Simulation summary

## two-atom system of uncharged Zn and Ge in free space, lowest electronic state found, interaction energy divided by the bare nuclear Coulomb repulsion
scalar-relativistic r2SCAN results
remark: not checked against measurements
screening function φ(1.2 Å): 0.00336
screening function φ(1.3 Å): 0.00230
screening function φ(1.4 Å): 0.00156
screening function φ(1.5 Å): 0.00103
screening function φ(1.6 Å): 0.000658
screening function φ(1.8 Å): 0.000194

## two-atom system of uncharged Ne and As in free space, lowest electronic state found, interaction energy divided by the bare nuclear Coulomb repulsion
scalar-relativistic r2SCAN results
remark: not checked against measurements
screening function φ(0.15 Å): 0.346
screening function φ(0.2 Å): 0.266
screening function φ(0.25 Å): 0.213
screening function φ(0.3 Å): 0.168
screening function φ(0.35 Å): 0.133
screening function φ(0.4 Å): 0.106

## an isolated pair of neutral C and Cu atoms, lowest electronic state found, the interaction energy over the bare nuclei's repulsion
scalar-relativistic r2SCAN results
remark: not checked against measurements
screening function φ(0.9 Å): 0.0120
screening function φ(1 Å): 0.00764
screening function φ(1.1 Å): 0.00451
screening function φ(1.2 Å): 0.00225
screening function φ(1.3 Å): 0.000639
screening function φ(1.4 Å): -0.000464

## two-atom system of uncharged Sn and Hg in free space, lowest electronic state found, interaction energy divided by the bare nuclear Coulomb repulsion
scalar-relativistic r2SCAN results
remark: not checked against measurements
screening function φ(2.6 Å): -2.39e-05

## two-atom system of uncharged Mn and Ni in free space, lowest electronic state found, interaction energy divided by the bare nuclear Coulomb repulsion
scalar-relativistic r2SCAN results
remark: not checked against measurements
screening function φ(1.2 Å): 0.00276
screening function φ(1.3 Å): 0.00174
screening function φ(1.4 Å): 0.00103
screening function φ(1.5 Å): 0.000541
screening function φ(1.6 Å): 0.000208
screening function φ(1.8 Å): -0.000164

## two-atom system of uncharged Mn and Cs in free space, lowest electronic state found, interaction energy divided by the bare nuclear Coulomb repulsion
scalar-relativistic r2SCAN results
remark: not checked against measurements
screening function φ(0.7 Å): 0.0232
screening function φ(0.8 Å): 0.0166
screening function φ(0.9 Å): 0.0118
screening function φ(1 Å): 0.00820
screening function φ(1.1 Å): 0.00585
screening function φ(1.2 Å): 0.00426

## an isolated pair of neutral Ca and Cu atoms, lowest electronic state found, the interaction energy over the bare nuclei's repulsion
scalar-relativistic r2SCAN results
remark: not checked against measurements
screening function φ(0.2 Å): 0.258
screening function φ(0.25 Å): 0.198
screening function φ(0.3 Å): 0.152
screening function φ(0.35 Å): 0.120
screening function φ(0.4 Å): 0.0969
screening function φ(0.45 Å): 0.0798

## two-atom system of uncharged Ti and V in free space, lowest electronic state found, interaction energy divided by the bare nuclear Coulomb repulsion
scalar-relativistic r2SCAN results
remark: not checked against measurements
screening function φ(0.2 Å): 0.263
screening function φ(0.25 Å): 0.205
screening function φ(0.3 Å): 0.159
screening function φ(0.35 Å): 0.124
screening function φ(0.4 Å): 0.0989
screening function φ(0.45 Å): 0.0803

## two-atom system of uncharged Ca and Pt in free space, lowest electronic state found, interaction energy divided by the bare nuclear Coulomb repulsion
scalar-relativistic r2SCAN results
remark: not checked against measurements; lacks spin-orbit coupling, which matters here
screening function φ(1.6 Å): 0.000312
screening function φ(1.8 Å): -0.000111
screening function φ(2 Å): -0.000319

## an isolated pair of neutral Nb and La atoms, lowest electronic state found, the interaction energy over the bare nuclei's repulsion
scalar-relativistic r2SCAN results
remark: not checked against measurements
screening function φ(0.8 Å): 0.0150
screening function φ(0.9 Å): 0.0107
screening function φ(1 Å): 0.00771

## two-atom system of uncharged Cu and Pd in free space, lowest electronic state found, interaction energy divided by the bare nuclear Coulomb repulsion
scalar-relativistic r2SCAN results
remark: not checked against measurements
screening function φ(1.3 Å): 0.00215
screening function φ(1.4 Å): 0.00139
screening function φ(1.5 Å): 0.000849
screening function φ(1.6 Å): 0.000477
screening function φ(1.8 Å): 4.6e-05
screening function φ(2 Å): -0.000147

## two-atom system of uncharged Mg and I in free space, lowest electronic state found, interaction energy divided by the bare nuclear Coulomb repulsion
scalar-relativistic r2SCAN results
remark: not checked against measurements
screening function φ(1.8 Å): 0.000799
screening function φ(2 Å): 4.31e-05
screening function φ(2.2 Å): -0.000392
screening function φ(2.4 Å): -0.000620

## an isolated pair of neutral Rh and La atoms, lowest electronic state found, the interaction energy over the bare nuclei's repulsion
scalar-relativistic r2SCAN results
remark: not checked against measurements
screening function φ(0.35 Å): 0.0877
screening function φ(0.4 Å): 0.0695
screening function φ(0.45 Å): 0.0563
screening function φ(0.5 Å): 0.0461
screening function φ(0.6 Å): 0.0309
screening function φ(0.7 Å): 0.0208

## an isolated pair of neutral Kr and Pd atoms, lowest electronic state found, the interaction energy over the bare nuclei's repulsion
scalar-relativistic r2SCAN results
remark: not checked against measurements
screening function φ(0.3 Å): 0.126
screening function φ(0.35 Å): 0.0993
screening function φ(0.4 Å): 0.0806
screening function φ(0.45 Å): 0.0641
screening function φ(0.5 Å): 0.0509
screening function φ(0.6 Å): 0.0340

## two-atom system of uncharged Na and Zn in free space, lowest electronic state found, interaction energy divided by the bare nuclear Coulomb repulsion
scalar-relativistic r2SCAN results
remark: not checked against measurements
screening function φ(1.6 Å): 0.00193
screening function φ(1.8 Å): 0.00118
screening function φ(2 Å): 0.000694
screening function φ(2.2 Å): 0.000368
screening function φ(2.4 Å): 0.000154
screening function φ(2.6 Å): 1.95e-05

## two-atom system of uncharged Zn and Ir in free space, lowest electronic state found, interaction energy divided by the bare nuclear Coulomb repulsion
scalar-relativistic r2SCAN results
remark: not checked against measurements; lacks spin-orbit coupling, which matters here
screening function φ(1 Å): 0.00503
screening function φ(1.1 Å): 0.00345
screening function φ(1.2 Å): 0.00236
screening function φ(1.3 Å): 0.00161
screening function φ(1.4 Å): 0.00109
screening function φ(1.5 Å): 0.000725

## two-atom system of uncharged Ar and Zr in free space, lowest electronic state found, interaction energy divided by the bare nuclear Coulomb repulsion
scalar-relativistic r2SCAN results
remark: not checked against measurements
screening function φ(0.6 Å): 0.0446
screening function φ(0.7 Å): 0.0325
screening function φ(0.8 Å): 0.0240
screening function φ(0.9 Å): 0.0175

## two-atom system of uncharged C and Si in free space, lowest electronic state found, interaction energy divided by the bare nuclear Coulomb repulsion
scalar-relativistic r2SCAN results
remark: not checked against measurements
screening function φ(0.7 Å): 0.0497
screening function φ(0.8 Å): 0.0363
screening function φ(0.9 Å): 0.0259
screening function φ(1 Å): 0.0172
screening function φ(1.1 Å): 0.0101
screening function φ(1.2 Å): 0.00455

## two-atom system of uncharged K and Sn in free space, lowest electronic state found, interaction energy divided by the bare nuclear Coulomb repulsion
scalar-relativistic r2SCAN results
remark: not checked against measurements
screening function φ(1.2 Å): 0.00658
screening function φ(1.3 Å): 0.00494
screening function φ(1.4 Å): 0.00368
screening function φ(1.5 Å): 0.00274
screening function φ(1.6 Å): 0.00203
screening function φ(1.8 Å): 0.00113

## two-atom system of uncharged C and Zn in free space, lowest electronic state found, interaction energy divided by the bare nuclear Coulomb repulsion
scalar-relativistic r2SCAN results
remark: not checked against measurements
screening function φ(0.125 Å): 0.420
screening function φ(0.15 Å): 0.364
screening function φ(0.2 Å): 0.275
screening function φ(0.25 Å): 0.212
screening function φ(0.3 Å): 0.169
screening function φ(0.35 Å): 0.138

## two-atom system of uncharged Ge and Re in free space, lowest electronic state found, interaction energy divided by the bare nuclear Coulomb repulsion
scalar-relativistic r2SCAN results
remark: not checked against measurements
screening function φ(0.35 Å): 0.0839
screening function φ(0.4 Å): 0.0651
screening function φ(0.45 Å): 0.0515
screening function φ(0.5 Å): 0.0411
screening function φ(0.6 Å): 0.0259
screening function φ(0.7 Å): 0.0166

## two-atom system of uncharged N and Cu in free space, lowest electronic state found, interaction energy divided by the bare nuclear Coulomb repulsion
scalar-relativistic r2SCAN results
remark: not checked against measurements
screening function φ(0.125 Å): 0.418
screening function φ(0.15 Å): 0.363
screening function φ(0.2 Å): 0.274
screening function φ(0.25 Å): 0.211
screening function φ(0.3 Å): 0.168
screening function φ(0.35 Å): 0.137

## two-atom system of uncharged C and Ir in free space, lowest electronic state found, interaction energy divided by the bare nuclear Coulomb repulsion
scalar-relativistic r2SCAN results
remark: not checked against measurements
screening function φ(0.5 Å): 0.0530
screening function φ(0.6 Å): 0.0353
screening function φ(0.7 Å): 0.0232

## two-atom system of uncharged He and Ba in free space, lowest electronic state found, interaction energy divided by the bare nuclear Coulomb repulsion
scalar-relativistic r2SCAN results
remark: not checked against measurements
screening function φ(0.1 Å): 0.463
screening function φ(0.125 Å): 0.401
screening function φ(0.15 Å): 0.353
screening function φ(0.2 Å): 0.280
screening function φ(0.25 Å): 0.224
screening function φ(0.3 Å): 0.179

## two-atom system of uncharged F and Cr in free space, lowest electronic state found, interaction energy divided by the bare nuclear Coulomb repulsion
scalar-relativistic r2SCAN results
remark: not checked against measurements
screening function φ(0.4 Å): 0.118
screening function φ(0.45 Å): 0.0945
screening function φ(0.5 Å): 0.0745
screening function φ(0.6 Å): 0.0466
screening function φ(0.7 Å): 0.0302
screening function φ(0.8 Å): 0.0203

## an isolated pair of neutral Ni and Bi atoms, lowest electronic state found, the interaction energy over the bare nuclei's repulsion
scalar-relativistic r2SCAN results
remark: not checked against measurements; lacks spin-orbit coupling, which matters here
screening function φ(1.6 Å): 0.000537
screening function φ(1.8 Å): 0.000157
screening function φ(2 Å): -1.95e-05
screening function φ(2.2 Å): -0.000108

## two-atom system of uncharged Na and I in free space, lowest electronic state found, interaction energy divided by the bare nuclear Coulomb repulsion
scalar-relativistic r2SCAN results
remark: not checked against measurements
screening function φ(1.8 Å): 0.000689
screening function φ(2 Å): -6.88e-05
screening function φ(2.2 Å): -0.000556

## two-atom system of uncharged K and Ni in free space, lowest electronic state found, interaction energy divided by the bare nuclear Coulomb repulsion
scalar-relativistic r2SCAN results
remark: not checked against measurements
screening function φ(0.2 Å): 0.261
screening function φ(0.25 Å): 0.202
screening function φ(0.3 Å): 0.156
screening function φ(0.35 Å): 0.122
screening function φ(0.4 Å): 0.0976
screening function φ(0.45 Å): 0.0800

## an isolated pair of neutral B and Zr atoms, lowest electronic state found, the interaction energy over the bare nuclei's repulsion
scalar-relativistic r2SCAN results
remark: not checked against measurements
screening function φ(0.4 Å): 0.118
screening function φ(0.45 Å): 0.0959
screening function φ(0.5 Å): 0.0790
screening function φ(0.6 Å): 0.0554

## two-atom system of uncharged Sn and Te in free space, lowest electronic state found, interaction energy divided by the bare nuclear Coulomb repulsion
scalar-relativistic r2SCAN results
remark: not checked against measurements
screening function φ(0.35 Å): 0.0889
screening function φ(0.4 Å): 0.0710
screening function φ(0.45 Å): 0.0580
screening function φ(0.5 Å): 0.0478
screening function φ(0.6 Å): 0.0325
screening function φ(0.7 Å): 0.0222

## two-atom system of uncharged Br and Rh in free space, lowest electronic state found, interaction energy divided by the bare nuclear Coulomb repulsion
scalar-relativistic r2SCAN results
remark: not checked against measurements
screening function φ(1.5 Å): 0.000964
screening function φ(1.6 Å): 0.000549
screening function φ(1.8 Å): 5.09e-05
screening function φ(2 Å): -0.000187
screening function φ(2.2 Å): -0.000305

## two-atom system of uncharged Ca and Tl in free space, lowest electronic state found, interaction energy divided by the bare nuclear Coulomb repulsion
scalar-relativistic r2SCAN results
remark: not checked against measurements
screening function φ(0.3 Å): 0.119
screening function φ(0.35 Å): 0.0933
screening function φ(0.4 Å): 0.0736
screening function φ(0.45 Å): 0.0586
screening function φ(0.5 Å): 0.0475
screening function φ(0.6 Å): 0.0323